B3LYP-D4/C-PCM with no outer waters predicts that [Zr(SO$_3$)(OH)$_2$(H$_2$O)$_4$] in water (dodecahedral, singlet, ligand bound by 2 O; ligand, in any protonation state: sulfite) has an O–H bond length for the most positively charged H of 0.971 Å, a vibrational ZPE of 356.2 kJ/mol and a CN(Zr) of 8. B3LYP-D4/C-PCM with no outer waters predicts that the aqueous [Ru(C$_2$H$_3$N)(H$_2$O)$_5$]³⁺ ion (octahedral, doublet, ligand bound by 1 N; ligand, in any protonation state: acetonitrile) has an O–H bond length for the most positively charged H of 0.975 Å, a vibrational ZPE of 463.6 kJ/mol and a CN(Ru) of 6. B3LYP-D4/C-PCM with no outer waters predicts that the aqueous [In(C$_2$H$_7$O$_7$P$_2$)(H$_2$O)$_4$]²⁺ ion (octahedral, singlet, ligand bound by 2 phosphoryl O, protonated at alcohol O and phosphoryl O ×3; ligand, in any protonation state: 1-hydroxyethane-1,1-diphosphonate) has an O–H bond length for the most positively charged H of 0.975 Å, a vibrational ZPE of 575.0 kJ/mol and a CN(In) of 6. B3LYP-D4/C-PCM with no outer waters predicts that [Cu(C$_7$H$_6$N$_2$)(H$_2$O)$_2$]⁺(aq) (distorted T-shaped, singlet, ligand bound by 1 ring N, protonated at ring N; ligand, in any protonation state: benzimidazole) has an O–H bond length for the most positively charged H of 0.971 Å, a vibrational ZPE of 441.0 kJ/mol and a CN(Cu) of 3. B3LYP-D4/C-PCM with no outer waters predicts that [AsOCl(OH)]- (solvent: water) (trigonal pyramidal, S = 0) has an O–H bond length for the most positively charged H of 0.974 Å, a vibrational ZPE of 42.8 kJ/mol and a CN(As) of 3. B3LYP-D4/C-PCM with no outer waters predicts that [CrO$_2$F(OH)] in water (tetrahedral coordination, spin singlet) has an O–H bond length for the most positively charged H of 0.980 Å, a vibrational ZPE of 59.3 kJ/mol and a CN(Cr) of 4. B3LYP-D4/C-PCM with no outer waters gives aqueous [Zn(OH)4]²⁻ (tetrahedral, singlet) an O–H bond length for the most positively charged H of 0.967 Å, a vibrational ZPE of 121.9 kJ/mol, a harmonic frequency of the symmetric zinc–ligand stretching mode of 435 cm-1 and a CN(Zn) of 4. B3LYP-D4/C-PCM with no outer waters predicts that [Ta(C$_7$H$_5$O$_2$)(OH)$_4$(H$_2$O)] in water (distorted octahedral, singlet, ligand bound by 1 carboxyl O; ligand, in any protonation state: benzoate) has an O–H bond length for the most positively charged H of 0.971 Å, a vibrational ZPE of 474.0 kJ/mol and a CN(Ta) of 6.